Relaxed structures from a DFT study of the P vacancy at the P core of the 90° Shockley partial in InP (F-43m)

They can include metastable forms and reference structures, such as a clean host or a free molecule. Learned potentials proposed many of the starting structures, and made any amorphous part.

The defect in the dipole's cell (In288P287, charge -1), relaxed in r2SCAN:
575
Lattice="20.4103 -20.5032 0.021 22.9027 20.5032 -0.0398 0 0 16.707" pbc="T T T"
P 21.216 -17.521 0.035
In 23.612 -16.66 0.027
P 16.274 -14.094 0.037
P 23.509 -14.1 0.012
In 18.693 -13.239 0.026
P 11.417 -10.682 0.038
P 18.672 -10.676 0.015
In 13.84 -9.805 0.013
In 21.087 -9.821 0.004
In 8.949 -6.373 0.03
P 8.85 -3.816 0.029
In 3.953 -2.982 0.028
In 39.977 -2.974 0.042
In 33.038 -2.649 -0.001
In 1.091 0.424 0.036
In 8.185 0.404 0.046
In 39.283 3.846 0.016
P 31.903 6.308 0.047
P 24.605 6.418 -0.016
P 17.439 6.458 -0.011
In 34.313 7.232 0.013
In 19.83 7.296 -0.019
In 27.03 7.255 -0.005
P 19.833 9.848 -0.006
P 27.055 9.818 -0.002
In 15.025 10.669 0.012
In 22.231 10.702 -0.011
In 29.479 10.666 0.018
P 29.44 13.233 0
P 22.17 13.259 -0.005
In 17.342 14.104 0.022
In 24.577 14.105 -0.007
P 24.441 16.662 -0.011
P 37.604 -3.846 0.084
P 3.52 -0.444 0.088
P 39.564 -0.43 0.051
In 37.09 0.398 0.086
P 36.868 2.96 0.056
In 31.905 3.714 0.079
P 14.968 13.221 0.055
In 14.554 0.598 0.19
In 12.063 0.596 1.461
P 12.755 -3.72 1.934
P 30.439 -0.528 1.938
P 31.826 -7.33 2.048
In 12.672 -6.299 2.039
P 27.283 -3.849 2.038
In 29.699 -3.02 2.02
P 23.001 -0.421 2.038
In 25.463 0.433 1.961
P 11.43 3.041 2.011
P 25.731 2.988 2.041
In 28.192 3.804 2.047
In 6.756 3.897 2.04
In 13.79 3.95 2.038
In 9.067 7.29 2.02
P 17.623 -17.498 2.135
In 20.032 -16.646 2.125
P 19.914 -14.089 2.11
P 27.085 -14.058 2.066
In 15.043 -13.251 2.128
In 22.32 -13.237 2.099
P 15.042 -10.673 2.111
P 22.289 -10.677 2.088
P 29.45 -10.67 2.058
In 31.858 -9.87 2.06
In 10.217 -9.773 2.131
In 17.469 -9.813 2.105
In 24.689 -9.813 2.079
P 24.734 -7.256 2.069
P 10.231 -7.184 2.116
P 17.523 -7.247 2.102
In 19.951 -6.394 2.087
In 27.137 -6.406 2.055
In 34.15 -6.343 2.112
P 5.216 -3.822 2.126
P 20.115 -3.833 2.086
In 22.545 -2.959 2.059
In 15.284 -2.924 2.055
P 15.917 -0.436 2.111
In 18.291 0.433 2.092
In 40.822 0.45 2.085
P 4.392 2.977 2.089
P 18.512 2.992 2.068
In 35.594 3.758 2.143
In 20.905 3.862 2.065
P 35.525 6.346 2.105
P 21.006 6.421 2.07
P 28.256 6.376 2.074
P 13.841 6.484 2.066
In 30.698 7.203 2.135
In 16.24 7.288 2.075
In 23.408 7.284 2.072
P 16.233 9.836 2.088
P 23.434 9.843 2.079
P 30.713 9.794 2.105
In 18.624 10.689 2.08
In 25.847 10.695 2.084
P 18.563 13.24 2.088
P 25.806 13.257 2.084
In 20.952 14.102 2.083
In 28.225 14.12 2.09
P 20.813 16.656 2.08
In 23.203 17.515 2.074
P 22.822 20.061 2.078
P 34.002 -3.764 2.16
In 7.64 -2.918 2.155
In 36.375 -2.928 2.154
P 35.714 -0.426 2.164
In 4.775 0.428 2.151
P 33.139 2.819 2.202
P 7.231 -0.379 2.262
In 32.956 0.263 2.637
P 12.324 -0.416 3.856
In 29.041 0.384 3.901
P 30.648 -4.066 4.125
P 23.722 -3.832 4.14
In 26.136 -2.972 4.114
In 11.645 -2.882 4.093
P 26.598 -0.438 4.066
In 21.82 0.442 4.147
In 37.17 0.449 4.091
P 29.405 2.925 4.144
P 14.928 2.978 4.109
P 22.098 2.996 4.145
P 7.878 3.105 4.15
In 17.314 3.844 4.146
In 10.269 3.942 4.111
In 24.519 3.857 4.128
P 10.259 6.486 4.11
P 12.635 9.846 4.146
P 21.226 -17.517 4.213
In 23.626 -16.662 4.203
P 16.294 -14.081 4.211
P 23.507 -14.106 4.188
In 25.901 -13.25 4.172
In 18.71 -13.231 4.2
P 11.422 -10.677 4.216
P 18.686 -10.672 4.188
P 25.853 -10.698 4.166
In 28.25 -9.869 4.152
In 13.836 -9.763 4.19
In 21.099 -9.818 4.178
P 21.152 -7.259 4.168
P 28.245 -7.329 4.151
P 13.862 -7.178 4.163
In 30.654 -6.584 4.156
In 16.313 -6.358 4.186
In 23.56 -6.389 4.154
In 9.028 -6.241 4.207
P 37.648 -3.852 4.173
P 16.439 -3.794 4.186
P 9.063 -3.633 4.213
In 3.929 -2.994 4.205
In 18.909 -2.955 4.165
P 3.529 -0.449 4.196
P 19.384 -0.424 4.217
P 39.624 -0.416 4.155
In 1.121 0.433 4.184
In 14.723 0.405 4.187
P 36.889 3 4.219
In 39.309 3.863 4.185
P 31.909 6.291 4.234
P 17.406 6.405 4.158
P 24.622 6.421 4.151
In 34.318 7.238 4.194
In 12.654 7.305 4.151
In 19.802 7.264 4.156
In 27.045 7.272 4.155
P 19.819 9.821 4.162
P 27.082 9.843 4.166
In 15.023 10.699 4.154
In 22.217 10.685 4.166
In 29.508 10.718 4.181
P 22.162 13.242 4.168
P 14.967 13.254 4.152
P 29.508 13.303 4.172
In 17.356 14.097 4.164
In 24.567 14.094 4.17
P 24.425 16.65 4.165
In 19.604 17.54 4.155
In 31.908 3.685 4.291
In 32.945 -3.131 4.412
In 8.354 0.584 4.391
P 32.361 -0.669 5.158
In 10.844 0.586 5.655
P 30.256 -0.623 5.912
P 29.447 -10.681 6.244
P 24.712 -7.268 6.248
In 27.115 -6.439 6.241
P 27.211 -3.885 6.226
P 20.12 -3.838 6.238
In 29.609 -3.109 6.195
In 22.548 -2.965 6.224
P 36.205 -0.475 6.236
P 23.004 -0.43 6.22
In 40.849 0.445 6.232
In 25.429 0.453 6.164
P 11.435 3.037 6.173
P 18.49 2.989 6.238
P 25.714 3.003 6.22
In 20.897 3.849 6.228
In 28.161 3.836 6.203
In 13.825 3.863 6.212
P 13.835 6.421 6.219
P 21 6.411 6.242
P 28.247 6.4 6.246
In 9.066 7.275 6.213
In 16.222 7.279 6.237
In 23.407 7.27 6.239
P 16.219 9.834 6.239
In 18.619 10.673 6.245
P 18.564 13.226 6.24
P 20.813 16.658 6.244
P 22.868 20.074 6.247
P 17.613 -17.506 6.318
In 20.027 -16.655 6.305
P 19.909 -14.096 6.292
P 27.081 -14.068 6.275
In 15.078 -13.215 6.297
In 22.316 -13.246 6.279
P 22.281 -10.686 6.269
P 15.056 -10.648 6.275
In 31.85 -9.871 6.266
In 10.217 -9.768 6.3
In 17.483 -9.806 6.274
In 24.68 -9.823 6.252
P 31.845 -7.334 6.264
P 10.229 -7.18 6.295
P 17.534 -7.246 6.259
In 34.238 -6.519 6.321
In 19.959 -6.394 6.253
In 12.67 -6.297 6.275
P 5.195 -3.853 6.284
P 12.742 -3.711 6.276
In 36.525 -3.025 6.292
In 7.606 -2.926 6.28
In 15.251 -2.906 6.297
P 6.985 -0.436 6.327
In 4.614 0.419 6.322
In 18.135 0.441 6.29
P 4.379 2.98 6.279
In 6.754 3.883 6.267
In 35.661 3.851 6.325
P 35.564 6.413 6.289
In 30.684 7.234 6.291
P 23.43 9.831 6.252
P 30.708 9.816 6.273
In 25.845 10.679 6.254
P 25.796 13.239 6.256
In 20.952 14.101 6.252
In 28.215 14.095 6.256
In 23.206 17.52 6.253
P 34.208 -3.982 6.416
P 15.672 -0.37 6.409
P 33.247 2.921 6.435
In 33.912 0.457 6.85
P 10.571 -0.437 8.036
In 29.131 0.434 8.122
P 26.646 -0.43 8.216
In 25.893 -13.204 8.348
P 25.87 -10.654 8.343
In 28.274 -9.822 8.33
P 21.135 -7.258 8.349
P 28.301 -7.267 8.329
P 13.894 -7.227 8.338
In 23.544 -6.395 8.336
In 30.702 -6.435 8.341
P 30.786 -3.871 8.317
P 16.49 -3.836 8.34
P 23.696 -3.833 8.322
In 18.936 -2.976 8.332
In 26.105 -2.957 8.3
In 11.267 -2.905 8.27
P 19.387 -0.443 8.323
In 21.798 0.446 8.288
In 37.377 0.402 8.292
P 7.933 2.976 8.332
P 22.084 2.997 8.32
P 29.405 2.974 8.284
P 15.007 3.111 8.324
In 10.294 3.888 8.274
In 17.379 3.918 8.329
In 24.506 3.861 8.31
P 10.253 6.435 8.292
P 24.606 6.419 8.333
P 17.434 6.465 8.328
In 12.654 7.245 8.309
In 19.829 7.295 8.332
In 27.032 7.255 8.34
P 12.645 9.785 8.313
P 19.828 9.847 8.339
P 27.054 9.818 8.35
In 22.228 10.698 8.341
P 22.167 13.255 8.345
In 17.385 14.033 8.345
In 24.576 14.101 8.347
P 24.441 16.658 8.343
P 21.217 -17.522 8.399
In 23.613 -16.661 8.386
P 16.281 -14.087 8.392
P 23.51 -14.1 8.369
In 18.701 -13.236 8.382
P 11.417 -10.667 8.396
P 18.674 -10.673 8.368
In 13.842 -9.797 8.37
In 21.089 -9.82 8.357
In 8.947 -6.372 8.387
In 16.335 -6.39 8.352
P 37.692 -3.925 8.37
P 8.846 -3.816 8.385
In 3.953 -2.988 8.384
P 39.764 -0.45 8.359
In 1.109 0.425 8.412
In 8.178 0.4 8.402
P 36.886 2.939 8.404
In 39.296 3.856 8.376
P 31.891 6.356 8.395
In 34.313 7.251 8.377
In 15.039 10.625 8.352
In 29.48 10.661 8.37
P 15.003 13.168 8.394
P 29.438 13.23 8.355
In 19.636 17.497 8.355
P 3.531 -0.448 8.451
In 14.556 0.596 8.544
In 31.882 3.779 8.454
In 33.193 -3.096 8.57
P 33.949 -0.641 9.253
In 12.065 0.592 9.814
P 35.982 -0.632 10.189
P 12.756 -3.72 10.288
P 30.018 -0.502 10.285
In 25.39 0.448 10.302
P 27.078 -14.068 10.421
P 22.279 -10.687 10.443
P 29.442 -10.691 10.413
In 31.853 -9.913 10.415
In 24.678 -9.824 10.434
P 31.837 -7.379 10.407
P 24.712 -7.269 10.422
In 19.938 -6.402 10.438
In 27.112 -6.425 10.41
In 12.671 -6.3 10.396
P 27.218 -3.868 10.387
P 20.094 -3.84 10.434
In 22.518 -2.964 10.404
In 29.617 -3.045 10.394
In 15.287 -2.923 10.41
P 22.951 -0.425 10.383
In 18.302 0.434 10.444
P 4.389 2.971 10.448
P 11.43 3.035 10.364
P 18.513 2.995 10.417
P 25.717 2.993 10.392
In 28.176 3.817 10.402
In 6.753 3.888 10.395
In 13.791 3.942 10.391
In 20.909 3.86 10.418
P 21.003 6.421 10.425
P 28.248 6.384 10.429
P 13.841 6.475 10.419
In 9.061 7.272 10.374
In 16.244 7.27 10.428
In 23.41 7.279 10.427
P 16.238 9.815 10.445
P 23.429 9.841 10.435
In 18.628 10.671 10.438
In 25.844 10.69 10.44
P 18.572 13.221 10.449
P 25.8 13.254 10.442
In 20.958 14.089 10.443
In 28.221 14.115 10.447
P 20.825 16.644 10.449
In 23.213 17.509 10.438
P 17.614 -17.509 10.501
In 20.025 -16.653 10.488
P 19.906 -14.098 10.469
In 15.023 -13.272 10.48
In 22.313 -13.245 10.456
P 15.032 -10.69 10.465
In 10.215 -9.774 10.492
In 17.458 -9.825 10.458
P 17.513 -7.257 10.455
P 10.23 -7.184 10.473
In 34.22 -6.563 10.529
P 5.21 -3.826 10.486
In 36.509 -3.146 10.475
In 7.636 -2.921 10.513
P 15.925 -0.436 10.464
In 4.768 0.422 10.521
In 40.829 0.444 10.484
In 35.541 3.706 10.478
P 35.504 6.308 10.454
In 30.69 7.205 10.505
P 30.71 9.795 10.465
P 22.827 20.055 10.453
P 7.226 -0.382 10.622
P 33.027 2.883 10.599
P 34.165 -4.035 10.679
In 32.319 0.416 10.906
P 12.33 -0.418 12.21
In 28.81 0.419 12.329
In 11.647 -2.883 12.448
P 26.431 -0.445 12.444
P 23.499 -14.114 12.544
In 25.894 -13.261 12.526
P 18.666 -10.695 12.542
P 25.843 -10.709 12.519
In 28.24 -9.886 12.505
In 13.827 -9.78 12.546
In 21.08 -9.836 12.532
P 21.129 -7.276 12.521
P 28.23 -7.348 12.498
P 13.858 -7.191 12.517
In 30.643 -6.617 12.496
In 16.308 -6.366 12.541
In 23.533 -6.406 12.507
P 30.619 -4.104 12.453
P 16.436 -3.801 12.542
P 23.669 -3.849 12.491
In 18.906 -2.959 12.523
In 26.072 -2.989 12.466
P 39.512 -0.441 12.49
In 14.73 0.403 12.541
In 21.821 0.438 12.52
In 37.01 0.399 12.492
P 29.353 2.928 12.515
P 14.93 2.977 12.465
P 22.096 2.992 12.502
P 7.878 3.098 12.504
In 17.318 3.84 12.502
In 24.518 3.85 12.493
In 39.258 3.822 12.538
In 10.269 3.932 12.464
P 17.407 6.401 12.519
P 24.62 6.415 12.509
P 10.255 6.474 12.464
In 12.652 7.284 12.507
In 19.801 7.264 12.516
In 27.044 7.266 12.521
P 12.637 9.821 12.503
P 19.814 9.824 12.532
P 27.08 9.838 12.524
In 15.042 10.622 12.543
In 22.214 10.684 12.527
In 29.505 10.715 12.542
P 22.155 13.243 12.538
P 29.507 13.3 12.528
In 17.375 14.054 12.545
In 24.561 14.093 12.531
P 24.416 16.649 12.537
In 19.613 17.528 12.526
P 21.221 -17.525 12.573
In 23.621 -16.669 12.56
P 16.261 -14.118 12.564
In 18.682 -13.257 12.555
P 11.417 -10.703 12.57
In 9.027 -6.242 12.563
P 37.681 -3.899 12.587
P 9.064 -3.635 12.568
In 3.921 -2.996 12.568
P 3.509 -0.453 12.565
P 19.384 -0.427 12.577
In 1.094 0.422 12.572
P 36.82 2.949 12.563
P 31.885 6.283 12.617
In 34.302 7.204 12.555
P 15.01 13.157 12.588
In 32.914 -3.159 12.732
In 8.358 0.579 12.746
In 31.867 3.677 12.741
P 32.21 -0.677 13.282
In 10.849 0.585 14.008
P 30.17 -0.676 14.189
In 29.547 -3.16 14.517
P 11.436 3.036 14.529
P 19.893 -14.111 14.644
P 27.079 -14.072 14.628
In 22.301 -13.258 14.632
P 15.038 -10.686 14.628
P 22.267 -10.698 14.622
P 29.443 -10.687 14.596
In 31.847 -9.881 14.615
In 17.463 -9.828 14.628
In 24.666 -9.837 14.605
P 17.524 -7.264 14.613
P 24.691 -7.284 14.598
P 31.832 -7.348 14.607
P 10.23 -7.188 14.647
In 27.092 -6.459 14.586
In 19.949 -6.405 14.611
In 12.669 -6.302 14.627
P 5.196 -3.853 14.64
P 27.154 -3.909 14.562
P 20.112 -3.847 14.599
P 12.744 -3.716 14.63
In 22.54 -2.974 14.597
In 7.608 -2.926 14.634
P 36.028 -0.509 14.65
P 22.995 -0.438 14.606
In 25.419 0.446 14.602
In 40.706 0.417 14.62
P 4.381 2.978 14.632
P 18.49 2.986 14.596
P 25.704 2.996 14.595
In 20.898 3.846 14.588
In 28.15 3.825 14.596
In 6.756 3.881 14.619
In 13.825 3.861 14.568
P 35.526 6.32 14.638
P 13.836 6.418 14.58
P 21 6.408 14.6
P 28.243 6.391 14.616
In 9.064 7.271 14.565
In 16.227 7.263 14.61
In 23.407 7.267 14.596
P 16.229 9.814 14.637
P 23.43 9.828 14.608
P 30.706 9.812 14.636
In 18.617 10.683 14.621
In 25.844 10.677 14.611
P 18.556 13.239 14.648
P 25.796 13.238 14.612
In 20.942 14.112 14.623
In 28.214 14.095 14.611
P 20.79 16.672 14.636
In 23.185 17.528 14.623
P 22.773 20.075 14.613
P 17.587 -17.522 14.665
In 20.005 -16.671 14.655
In 15.036 -13.265 14.652
In 10.217 -9.779 14.652
In 34.208 -6.494 14.678
In 36.472 -3.032 14.657
In 15.253 -2.909 14.653
P 6.988 -0.437 14.682
In 4.617 0.418 14.676
In 18.139 0.437 14.652
In 35.546 3.726 14.693
In 30.681 7.231 14.671
P 34.143 -3.962 14.771
P 15.675 -0.372 14.766
P 33.178 2.671 14.823
In 33.57 -0.007 15.333
P 10.575 -0.437 16.386
In 29.31 0.37 16.523
P 30.773 -3.868 16.613
In 11.269 -2.905 16.621
P 26.754 -0.443 16.6
In 10.296 3.894 16.628
P 10.255 6.443 16.647
In 25.893 -13.203 16.7
P 25.869 -10.654 16.694
In 28.273 -9.817 16.68
P 21.139 -7.259 16.704
P 28.295 -7.265 16.672
P 13.894 -7.233 16.691
In 16.334 -6.394 16.706
In 23.55 -6.394 16.693
In 30.693 -6.419 16.672
P 16.492 -3.839 16.697
P 23.716 -3.833 16.684
In 18.939 -2.979 16.695
In 26.132 -2.956 16.67
P 19.388 -0.446 16.688
In 21.799 0.442 16.671
P 29.422 2.934 16.654
P 7.936 2.98 16.685
P 22.082 2.994 16.681
P 15.006 3.112 16.681
In 17.38 3.913 16.689
In 24.502 3.862 16.679
In 12.655 7.258 16.665
P 12.642 9.8 16.671
